First-principles data

Formula	Space group	Functional	Remark	Lowest optical phonon at the zone centre (negative if imaginary) [cm⁻¹]
C$_{10}$H$_{4}$Cl$_{2}$N$_{4}$Te$_{4}$	P2$_{1}$/c, No. 14	PET-OMat-S+D3(BJ) (machine-learned potential)	doubtful: it relaxed to a cell whose proportions differ from the given one's by over 8%	11.69
CaCuOS	P63mc	GGA-PBEsol	-	59.96
MoPt$_{7}$	P$\bar{6}$m2, No. 187	HSE06 hybrid DFT	-	18.92
Ta$_{2}$WCo$_{5}$	Pmmm, No. 47	SevenNet-0 (machine-learned potential)	-	53.33
Rb4IrO4	C2/m	MACE-MPA-0+D3(BJ) (machine-learned potential)	-	72.87
Hf$_{2}$FeCu	P4/mmm, No. 123	GGA-PBEsol	-	78.22
CsNa2As	R3m	AM05	-	46.07
NaIn$_{2}$GaI$_{4}$	P2/m, No. 10	PET-OMat-S (machine-learned potential)	-	24.85